Crystal  Space group  Case  Method  Calculated band gap E_g [eV]
rhombohedral TaLi2PO6  R3  -  HSE06+D3(BJ)  5.13
trigonal CrMo2Ta3N6  P3m1  (0001)-plane biaxial strain: +0.5%  DFT (r2SCAN)  0.00
orthorhombic SnZrO4  Cmmm  -  GW (G0W0 from LDA)  3.92
rhombohedral FeBiO3  R3c  at 20 GPa  DFT (r2SCAN)  1.48